Sr<sub>3</sub>Sc<sub>2</sub>O<sub>6</sub> (I4/mmm, tetragonal), (001) in-plane biaxial strain of -1.2% | DFT (PBEsol) | elastic strain energy 3.210 meV per atom | direction-averaged in-plane stress σ<sub>ip</sub> (positive for tension) -2.947 GPa
Sn2TeSe5S (Cm) | MS0 | m<sub>h</sub>* (harmonic average over directions) 0.656 m_e
TiMo2 (Cmcm) | DFT (PBEsol) | polycrystalline longitudinal elastic wave velocity v<sub>l</sub> 6.074 km s⁻¹ | v<sub>t</sub> (polycrystal) 2.980 km s⁻¹ | Debye temperature Θ<sub>D</sub> from the average sound velocity 401.0 K
Ru2ZnAl3 (Cmmm) | DFT (PBEsol) | electronic density of states near the Fermi level (within about 0.2 eV) 0.364 states/eV per atom | Drude ħω_p (rms average over x, y and z) 4.600 eV | orientation-averaged ρλ product 13.64 10⁻¹⁶ Ω m²
BaLaS<sub>2</sub> (C2/m, monoclinic) | PET-OMAD-S (machine-learned potential) | max. Γ phonon freq. (computed cell) 245.7 cm⁻¹
CaZn<sub>2</sub>O<sub>3</sub> (P6<sub>3</sub>mc, hexagonal) | DFT (r2SCAN) | calculated direct band gap 1.741 eV
ScAl<sub>3</sub>N<sub>4</sub> (P3m1, trigonal), (0001) in-plane biaxial strain of -3% | DFT (r2SCAN) | V/N 11 Å³/atom
Sr2Au2AsPO8 (Amm2) | PBEsol+D3(BJ) | E<sub>form</sub> -1.8 eV atom⁻¹
Pd<sub>3</sub>Se<sub>2</sub> (R32, rhombohedral), at p = 5 GPa | hybrid DFT (HSE06) | V/N 18 Å³/atom
Cd<sub>2</sub>Mg<sub>3</sub>ZnO<sub>6</sub> (P1, triclinic) | DFT (r2SCAN) | incompressibility 122 GPa
Zr<sub>2</sub>TiV<sub>3</sub>O<sub>2</sub> (Imm2, orthorhombic) | PET-OMat-S (machine-learned potential) | V/N 15 Å³/atom
Ti<sub>2</sub>PtPdGa<sub>2</sub> (P-6m2, hexagonal) | PET-OMAD-S (machine-learned potential) (remark: without LO-TO splitting) | top zone-centre optical mode 287 cm⁻¹
In<sub>2</sub>Au<sub>3</sub>P<sub>5</sub> (R3m, rhombohedral) | DFT (r2SCAN) (remark: without LO-TO splitting) | top zone-centre optical mode 311 cm⁻¹
Ba₂AgCuTe₂F₂ (P4̄m2, tetragonal), under 3 GPa pressure | mTASK | calculated direct band gap 2.223 eV
La<sub>2</sub>AsTe (R-3m, rhombohedral), (11-20) in-plane biaxial strain of -1% | hybrid DFT (HSE06) | V/N 31 Å³/atom
TiIrCdAl (F-43m, cubic) | DFT (PBEsol) | incompressibility 172 GPa